We ran PBEsol on r2SCAN+rVV10 geometries on a freestanding ZrO2 membrane with (001) faces and 6 cation layers, derived from the polar oIII polymorph (Pca2_1) (polarization along the c axis, 1×2 cell, 2 added OH⁻ ions on the positive face and 2 added H⁺ ions on the negative face, 1 La_Zr with 1 H_i in the 53 Å² cell, dopants in the outer cation layer of the negative polar surface) (remark: not checked against measurements; sensitive to the arrangement of H) and found that its change in vacuum-level discontinuity on dopant incorporation (surface with positive polarization charge minus surface with negative polarization charge) is 0.36 eV.
We ran r2SCAN on r2SCAN+rVV10 geometries on an unsupported 6-cation-layer HfO2 (-111) slab cleaved from the monoclinic P21/c phase (2 H2O adsorbed on each face and 2 Al for Hf with 1 V_O, all per 44 Å² cell, dopants in the first cation plane at a face) (remark: not checked against measurements; includes a lasting rearrangement of the host; sensitive to the arrangement of H) and found that its change in the vacuum level difference across the slab relative to the undoped slab (surface closer to the dopants minus surface farther away) is -0.82 eV.
When a substrate-free HfO2 film 6 cation layers thick, cut parallel to the (101) plane of the tetragonal P42/nmc crystal (indexed on a 3.6 × 3.6 × 5.2 Å cell, with 2 H2O taken up on each face, doped with 2 La for Hf and 1 O vacancy per 45 Å² cell, dopants in the outermost cation layer at the face with the lower vacuum level before doping) is calculated with PBEsol on r2SCAN+rVV10 geometries (remark: not checked against measurements; includes the doped film's leaving its phase; includes a lasting rearrangement of the host; sensitive to the arrangement of H), the vacuum-level step of the doped film minus that of the undoped film (each as the originally higher-level face minus the other) is 2.25 eV.
When a freestanding Hf0.5Zr0.5O2 membrane with (111) faces and 6 cation layers, derived from the polar oIII polymorph (Pca2_1) (c as polar axis, alternating Hf and Zr planes, 1×2 cell, positive face terminated by 2 OH⁻ and negative face by 2 H⁺, 2 La for Hf with 1 O vacancy per cell of 91 Å², dopants in the outermost cation layer on the negative side) is calculated with r2SCAN on r2SCAN+rVV10 geometries (remark: not checked against measurements; includes a lasting rearrangement of the host; sensitive to the arrangement of H), the change in vacuum-level discontinuity on dopant incorporation (surface with positive polarization charge minus surface with negative polarization charge) is 0.55 eV.
When a freestanding Hf0.5Zr0.5O2 membrane with (001) faces and 6 cation layers, derived from the polar oIII polymorph (Pca2_1) (c as polar axis, alternating Hf and Zr planes, 1×2 cell, positive face terminated by 2 OH⁻ and negative face by 2 H⁺, 2 Sc for Hf with 1 O vacancy per cell of 53 Å², dopants in the outermost cation layer on the negative side) is calculated with r2SCAN+rVV10 (remark: not checked against measurements; sensitive to the arrangement of H), the change in vacuum-level discontinuity on dopant incorporation (surface with positive polarization charge minus surface with negative polarization charge) is 0.07 eV.
When a free-standing (111) film of 6 cation layers cut from polar orthorhombic (Pca21) ZrO2 (polar axis c, with 1 × (OH⁻ added on the positive face and H⁺ added on the negative face), doped with 1 Al for Zr and 1 interstitial H per 46 Å² cell, dopants in the middle layers) is calculated with PBEsol on r2SCAN+rVV10 geometries (remark: not checked against measurements; sensitive to the arrangement of H; its sign can depend on which middle layer the dopants took), the change in vacuum-level discontinuity on dopant incorporation (surface with positive polarization charge minus surface with negative polarization charge) is -0.14 eV.
We ran PBEsol on r2SCAN+rVV10 geometries on a freestanding Hf0.5Zr0.5O2 membrane with (001) faces and 6 cation layers, derived from the polar oIII polymorph (Pca2_1) (polar axis c, Hf and Zr in alternate planes, 1×2 cell, with 2 × (OH⁻ added on the positive face and H⁺ added on the negative face), doped with 1 Ta for Hf and 1 N for O per 53 Å² cell, dopants in the middle layers) (remark: not checked against measurements; sensitive to the arrangement of H; its sign can depend on which middle layer the dopants took) and found that its change in vacuum-level discontinuity on dopant incorporation (surface with positive polarization charge minus surface with negative polarization charge) is -0.05 eV.
When an unsupported 6-cation-layer Hf0.5Zr0.5O2 (-111) slab cleaved from the monoclinic P21/c phase (Hf and Zr in alternate planes, with 2 H2O taken up on each face, doped with 2 N for O and 1 O vacancy per 44 Å² cell, dopants in the middle layers) is calculated with r2SCAN+rVV10 (remark: not checked against measurements; sensitive to the arrangement of H; its sign can depend on which middle layer the dopants took), the vacuum-level step of the doped film minus that of the undoped film (each as the originally higher-level face minus the other) is 0.26 eV.